| Crystal | System | Method | Ge-F distance [Å] |
|---|---|---|---|
| gaseous GeF | name: fluorogermylidyne radical | ωB97X-D3(BJ) | 1.759 |